At the PBE+U level, V2Rb3O2F7 (C2/c, No. 15) shows a cell volume per atom of 18 A^3/atom.
According to MACE-MPA-0 (machine-learned potential), Fe4Co3Mn intermetallic (P4/mmm, No. 123) has a cell volume per atom of 12 A^3/atom.
At the PET-OMat-S (machine-learned potential) level, ordered Mg0.5Zn0.5F2 (I4_1/amd, No. 141) (5 GPa) shows a cell volume per atom of 10 A^3/atom.
At the GGA-PBEsol level, ordered Zr0.4Ti0.6N (I4/mmm, No. 139) ((001) biaxial strain, ε = -1.5%) shows a cell volume per atom of 10 A^3/atom.